DFT results

formula & symmetry & functional & bulk modulus [GPa] \\
\hline
Be$_2$GeSiAs$_4$ & Pc, no. 7 & r2SCAN+rVV10 & 82 \\